DFT results

crystal, system, method, remark, ΔEB(Co 2p3/2) relative to the substrate line [eV], initial-state contribution to the Co 2p3/2 core-level shift relative to the substrate peak [eV], final-state relaxation term in BE(Co 2p3/2) − BE(substrate Co 2p3/2) [eV]
clean Co(0001), "surface Co atom (bonded to 9 Co, and to C of the adsorbate; 0.1 Å above the adsorbate-free surface's top heavy atom; one of 2 alike) beside reacted AlEt3 (split into C4H10Al (on Co) and C2H5 (on Co)), coverage 1.19 per nm²", r2SCAN ΔSCF on r2SCAN+rVV10 geometries, "its lab check passed, but had no case like this; other products may be lower; about the mean of a spin-split line", -0.03, -0.07, 0.04